| crystal | symmetry | system | theory | remark | adsorption energy per O atom relative to ½ O₂ (negative = bound, no ZPE) [eV] |
|---|---|---|---|---|---|
| cubic Rh (metallic rhodium) | #225 | freestanding 0.76-nm-thick (100)-oriented thin film, 4-atomic-layer slab, ordered O adsorption on the top side at a coverage of 6.9 × 10¹⁴ atoms/cm² | r2SCAN | not checked against measurements; for the clean film: magnetic here, unlike the bulk, perhaps spuriously | -2.04 |